DFT results

According to optB88-vdW, CuCd (space group #221) (at the lattice parameters of CuZn) (remark: without LO-TO splitting) has a top optical phonon of 260 cm⁻¹.